Calculated properties

the gas-phase ion-pair formation e⁻ + HfH(NMe2)2 → HfH(NMe2)⁻ + NMe2⁺ (rearranged) + e⁻ was studied in ωB97M-V//ωB97X-D3(BJ) (remark: not checked against measurements), where its thermodynamic threshold energy at 0 K equals 9.55 eV.
the gas-phase dissociative electron attachment e⁻ + Co(C2Me2)(CO)2(NO) → Co(C2Me2)(CO)(NO)⁻ + CO (C2Me2: 2-butyne) was studied in PBE0-D3(BJ)//ωB97X-D3(BJ) (remark: not checked against measurements; the double hybrid and the other functionals disagree), where its thermodynamic threshold energy at 0 K equals 0.02 eV.
the gas-phase ion-pair formation e⁻ + VH(vinyl)3 → VH(vinyl)2⁺ (rearranged) + C2H3⁻ + e⁻ was studied in PBE0-D3(BJ)//ωB97X-D3(BJ) (remark: not checked against measurements), where its thermodynamic threshold energy at 0 K equals 7.20 eV.
Within CCSD(T)//ωB97X-D3(BJ), the gas-phase dissociative ionization e⁻ + Mg(EtCp)(OH) → Mg(EtCp)⁺ + OH + 2 e⁻ (remark: not checked against measurements) is found to have a thermodynamic threshold energy at 0 K of 11.14 eV.
the gas-phase dissociative ionization e⁻ + LaH(iPr)2 → La(iPr)2⁺ + H + 2 e⁻ was studied in r²SCAN-D4//ωB97X-D3(BJ) (remark: not checked against measurements), where its thermodynamic threshold energy at 0 K equals 7.24 eV.
the gas-phase dissociative ionization e⁻ + Ir(iPr-amd)(C2H4) → Ir(C2H4)⁺ + iPr-amd + 2 e⁻ (iPr-amd: N,N'-diisopropylacetamidinato) was studied in B2GP-PLYP-D3(BJ)//ωB97X-D3(BJ) (remark: not checked against measurements), where its thermodynamic threshold energy at 0 K equals 11.62 eV.
Within PBE0-D3(BJ)//ωB97X-D3(BJ), the gas-phase dissociative ionization e⁻ + AsMe2(NEt2) → AsMe2 + NEt2⁺ (rearranged) + 2 e⁻ (remark: not checked against measurements) is found to have a thermodynamic threshold energy at 0 K of 7.41 eV.
the gas-phase dissociative ionization e⁻ + TiF2(NMe2)2 → TiF2(NMe2) + NMe2⁺ (rearranged) + 2 e⁻ was studied in B2GP-PLYP-D3(BJ)//ωB97X-D3(BJ) (remark: not checked against measurements), where its thermodynamic threshold energy at 0 K equals 9.07 eV.
the gas-phase dissociative ionization e⁻ + AlMe2(NC4H8) → AlMe(NC4H8)⁺ + CH3 + 2 e⁻ (ligand: pyrrolidino) was studied in ωB97M-V//ωB97X-D3(BJ) (remark: not checked against measurements), where its thermodynamic threshold energy at 0 K equals 9.69 eV.
Within ωB97M-V//ωB97X-D3(BJ), the gas-phase dissociative electron attachment e⁻ + Ti(OtBu)4 → Ti(OtBu)3 + OtBu⁻ (remark: not checked against measurements) is found to have a thermodynamic threshold energy at 0 K of 2.34 eV.
dissociative electron attachment to gas-phase Cr(CO)4(OH2) producing Cr(CO)4⁻ and H2O was studied in ωB97M-V//ωB97X-D3(BJ) (remark: not checked against measurements), where its thermodynamic threshold energy at 0 K equals -0.53 eV.
the gas-phase dissociative electron attachment e⁻ + AlCl2(hmds) → AlCl(hmds) + Cl⁻ (hmds: bis(trimethylsilyl)amido) was studied in PBE0-D3(BJ)//ωB97X-D3(BJ) (remark: not checked against measurements), where its thermodynamic threshold energy at 0 K equals 1.53 eV.
Within PBE0-D3(BJ)//ωB97X-D3(BJ), the gas-phase dissociative electron attachment e⁻ + Mn(EtCp)(OH) → Mn(EtCp)⁻ + OH (remark: not checked against measurements) is found to have a thermodynamic threshold energy at 0 K of 3.51 eV.
Within CCSD(T)//ωB97X-D3(BJ), the gas-phase dissociative electron attachment e⁻ + CrO2H(OiPr) → Cr(O)H(OiPr) + O⁻ (remark: not checked against measurements; some of this molecule's thresholds have a large triples correction) is found to have a thermodynamic threshold energy at 0 K of 3.86 eV.
the gas-phase ion-pair formation e⁻ + Co(allyl)(CO)2 → Co(CO)2⁺ + allyl⁻ + e⁻ was studied in CCSD(T)//ωB97X-D3(BJ) (remark: not checked against measurements; some of this molecule's thresholds have a large triples correction), where its thermodynamic threshold energy at 0 K equals 9.76 eV.
Within r²SCAN-D4//ωB97X-D3(BJ), the gas-phase dissociative ionization e⁻ + PdCl2(cod) → PdCl(cod)⁺ + Cl + 2 e⁻ (cod: 1,5-cyclooctadiene) (remark: not checked against measurements) is found to have a thermodynamic threshold energy at 0 K of 10.01 eV.